Computed values

Crystal  Symmetry  Case  experimental value  Functional  Result
PtAuAl4  #123  -  -  PBEsol  volume 18 Å³/atom
Y2O3  #167  -  Y2O3 (Ia-3): refractive index 1.86 (at 4000 nm)  HSE06+BSE  E_b (lowest direct exciton) 0.751 eV; excitation energy of the lowest-lying bright excitonic state 5.477 eV; 589 nm refractive index with excitonic contributions included 2.004
Mo4Ag  #87  -  -  r2SCAN+SOC  volume 16 Å³/atom
MnAlSn  #62  -1.6% (001) biaxial strain  -  PBEsol  volume 15 Å³/atom